First-principles data

| Crystal | Case | Theory | Remark | Result |
|---|---|---|---|---|
| fluorinated α-Al2O3(0001), with 15.3 F per nm² | ligand transfer F* + In(CH3)3 → CH3* + InF(CH3)2, which hands CH3 to a top Al atom (originally bonded to 3 O and 3 F), 1.37 nm² cell | r2SCAN+rVV10 | this method missed its lab check on barriers | activation barrier (from the adsorbed state) 1.34 eV; transition-state energy (relative to the separated reactants) 0.89 eV; reverse barrier (from the adsorbed products) 0.60 eV; overall barrier (largest rise from any state to a later one, desorption included) 2.09 eV |
| hydrogen-passivated Si(100)-2×1 surface with one hydrogen atom on each dimer atom | etch step (*Si)2(*SiH)SiH → the surface without it + SiH2(g) (SiH2 leaving, with its neighbour's H), simulation box with 1.18 nm² in-plane area | r2SCAN+rVV10 | this method missed its lab check on barriers; for the first to leave a perfect terrace; the products lie above the transition state; the saddle covers only part of the step | activation barrier 2.78 eV; overall barrier (largest rise from any state to a later one, desorption included) 6.85 eV |